At the LDA level, Nb4Ir5 (space group I4/mmm) shows a density of states within about 0.4 eV of the Fermi level of 0.743 states/eV per atom.
At the HSE06+D3(BJ) level, neutral $\mathrm{V_{Zr}}$ in Pt3 Se10 Zr2 (space group P-3m1) (45-atom host supercell) shows a density of states within about 0.4 eV of the Fermi level of 0.233 states/eV per atom.
At the r2SCAN level, neutral $\mathrm{Ta_{Zn}}$ in Al2 Ta1 Zn1 (space group P4/mmm) (32-atom host supercell) shows a density of states within about 0.4 eV of the Fermi level of 0.368 states/eV per atom.
At the PBEsol level, SrCuMnSe3 (space group Cmcm) shows a density of states within about 0.4 eV of the Fermi level of 0.358 states/eV per atom, a spin polarisation near the Fermi level of 76.38 %, a shear modulus (Hill average) of 23.90 GPa, a Young's modulus (Hill average) of 63.09 GPa, a largest spin moment on one atom of 3.834 μB and a Poisson's ratio (Hill average) of 0.320.